{"formula": "Mg9In2O12", "sg": "C2/m", "xc": "DFT (r2SCAN)", "density [g/cm³]": 4.50, "energy above competing phases [meV/atom]": 41, "cohesive energy [eV/atom]": 5.05}
{"formula": "TaO(PO4)", "sg": "P4/n", "xc": "DFT (r2SCAN)", "density [g/cm³]": 5.85, "energy above competing phases [meV/atom]": 21, "cohesive energy [eV/atom]": 6.41}
{"formula": "half-Heusler HfRhAs", "xc": "DFT (r2SCAN)", "density [g/cm³]": 10.77, "energy above competing phases [meV/atom]": -93, "cohesive energy [eV/atom]": 5.99}
{"formula": "monoclinic O4 Pb3 Ti8", "sg": "C2/m, #12", "xc": "DFT (r2SCAN)", "density [g/cm³]": 7.89, "cohesive energy [eV/atom]": 5.19, "states at Fermi level [per eV per atom]": 0.664}
{"formula": "monoclinic Hf5 N10 Ti4", "sg": "P2/m, #10", "xc": "DFT (r2SCAN)", "density [g/cm³]": 9.52, "energy above competing phases [meV/atom]": 38, "cohesive energy [eV/atom]": 7.06, "states at Fermi level [per eV per atom]": 0.31}
{"formula": "tetragonal Cs1 Sc1 Te2", "sg": "I-42d, #122", "xc": "DFT (r2SCAN)", "density [g/cm³]": 3.91, "cohesive energy [eV/atom]": 3.66}
{"formula": "triclinic As24 Be1 Mg15 P8 Pb1 Si15", "sg": "P1, #1", "xc": "r2SCANh", "density [g/cm³]": 3.49}
{"formula": "tetragonal Cu3VSe4 (copper vanadium selenide)", "sg": "I-42m, #121", "xc": "DFT (r2SCAN)", "density [g/cm³]": 5.59, "energy above competing phases [meV/atom]": 148, "cohesive energy [eV/atom]": 3.74}